1. gaseous Mo(NH2)4: PBE0-D3(BJ)//ωB97X-D3(BJ) triplet energy relative to the singlet state 23.0 kJ/mol